CuHfTa2S6 [P63/mcm] by r2SCAN+rVV10 => maximum on-site magnetic moment 0.17 μB, J_s 0.07 T, abs((N_↑ − N_↓)/(N_↑ + N_↓)) at E_F 20 %, energy of the lowest non-ferromagnetic order relative to the ferromagnetic state 2 meV per magnetic atom
ScAuSi [P6̄2m] by r2SCAN => ρ_calc 8.61 g/cm^3, E_compound − E_competing phases 9 meV/atom, crystal binding energy relative to isolated atoms 4.84 eV atom⁻¹, DOS at E_F 0.22 per eV per atom
Cs2CaAuBi [P4/nmm] by PBE => calculated band gap E_g 0.83 eV
Rb4Tl4ZnO5 [I-4] by HSE06, on r2SCAN+rVV10's cells => HSE06 band gap volume deformation potential 3.23 eV, pressure coefficient of the HSE06 band gap -205.0 meV per GPa
perovskite MnTiO₃ by r2SCAN+U => magnetization M 0.00 μB per atom
VMoO₃ [R3̄] by r2SCAN+U => maximum on-site magnetic moment 1.64 μB, J_s 0.00 T
BaMnFe₄O₈ [P3̄1m] by r2SCAN+U => ρ_calc 4.95 g/cm^3, E_compound − E_competing phases 19 meV/atom
SrHfO₃ [Im3̄] by r2SCAN => atomic volume 13.8 Å³ per atom